DFT results

## amorphous-phase Ga2O3, Ga atom (neighbours O at 1.89, 1.92, 1.93 and 2.17 Å; H at 1.59 Å; nearest metal Ga at 2.93 Å; 1.59 Å from the defect) at an O vacancy holding one H (charge -1; as H on metal; the missing O was bonded to 3 Ga; nearest metals Ga at 1.4 Å, Ga at 1.5 Å, Ga at 2.6 Å, Ga at 2.8 Å and Ga at 3.4 Å)
LAK on r²SCAN geometries results
remark: such values missed their lab check; a learned potential made the glass; the structure isn't a minimum in HSE06; metals trap two of the electrons
quadrupole coupling C_Q of ⁷¹Ga: 39.3 MHz
field-gradient asymmetry η: 0.79

## amorphous In-Ga-O with In:Ga = 1:5, Ga atom (bonded to 4 O at 1.81 to 1.87 Å), defect-free, melt-quenched sample 8
LAK on r²SCAN geometries results
remark: such values missed their lab check; a learned potential made the glass
quadrupole coupling C_Q of ⁷¹Ga: 15.2 MHz

## amorphous Ga-Zn-O with Ga:Zn = 2:1, Ga atom (bonded to 4 O; 3.08 Å from the defect) at an O vacancy holding two H (charge 0; as two H on metals; the missing O was bonded to 2 Ga and 2 Zn; nearest metals Zn at 1.7 Å, Ga at 2.0 Å, Ga at 2.2 Å, Zn at 2.4 Å and Zn at 3.5 Å)
LAK on r²SCAN geometries results
remark: such values missed their lab check; a learned potential made the glass
quadrupole coupling C_Q of ⁷¹Ga: -9.4 MHz

## amorphous In-Ga oxide (In:Ga = 1:1), Ga atom (bonded to 4 O; 3.00 Å from the defect) at an O vacancy (charge 0; the missing O was bonded to 1 In and 2 Ga; nearest metals In at 1.5 Å, Ga at 1.8 Å, Ga at 2.5 Å, Ga at 3.0 Å and Ga at 3.6 Å)
HSE06 on r²SCAN geometries results
remark: such values missed their lab check; a learned potential made the glass
quadrupole coupling C_Q of ⁷¹Ga: -6.1 MHz

## amorphous Ga-Zn-O with Ga:Zn = 5:1, Ga atom (bonded to 5 O; 3.23 Å from the defect) at interstitial H (charge -1; as H on metal; nearest metals Ga at 1.7 Å, Zn at 1.7 Å, Ga at 3.0 Å, Ga at 3.1 Å and Ga at 3.2 Å)
r²SCAN results
remark: such values missed their lab check; a learned potential made the glass; usually not the lowest form at this charge; includes a lasting rearrangement of the glass
quadrupole coupling C_Q of ⁷¹Ga: -12.5 MHz
field-gradient asymmetry η: 0.81

## amorphous In-Ga-O with In:Ga = 1:2, Ga atom (bonded to 4 O; 3.70 Å from the defect) at interstitial H (charge -1; as a hydroxyl; nearest metals Ga at 2.5 Å, In at 2.7 Å, Ga at 2.8 Å, Ga at 3.0 Å and In at 3.1 Å)
HSE06 on r²SCAN geometries results
remark: such values missed their lab check; a learned potential made the glass; metals trap two of the electrons, and in HSE06 such forms are almost never as stable as charge +1; the sign means little, as η is near 1
quadrupole coupling C_Q of ⁷¹Ga: -24.9 MHz